Calculated properties

We ran PET-OMat-S (machine-learned potential) on AlB2As3 (space group I-4m2) and found that its mean lattice thermal conductivity at 300 K is 84.96 W/(m K), its lattice thermal conductivity across the c axis at 300 K is 100.2 W/(m K), its lattice thermal conductivity along the c axis at 300 K is 54.55 W/(m K) and its mean lattice thermal conductivity at 300 K with a single isotope of each element is 86.69 W/(m K). When orthorhombic SiSSe (space group #65) (at 8 GPa) is calculated with rev-vdW-DF2 (remark: doubtful), the mean lattice thermal conductivity at 300 K is 11.09 W/(m K) and the mean lattice thermal conductivity at 300 K with a single isotope of each element is 11.66 W/(m K).